crystal; system; theory; remark; local s spin magnetization inside the PAW sphere [electrons]; p-projected spin density integrated over the atomic PAW sphere [electrons]; d-projected spin population within the atomic PAW sphere [electrons]
a-InGaZnO4 model prepared by cooling at 3 K/ps; "Ga atom (neighbours O at 1.82, 1.85 and 1.87 Å; nearest metal Zn at 3.04 Å; 1.8 Å from the defect) with the most spin in its sphere at an O vacancy (charge +1; the missing O was bonded to 1 In and 2 Ga; nearest metals Ga at 1.8 Å, Ga at 2.0 Å, In at 2.5 Å, In at 3.2 Å and Ga at 3.7 Å)"; r2SCAN meta-GGA; "a learned potential made the glass; this form is never the stable one in HSE06"; 0.053; 0.077; 0.010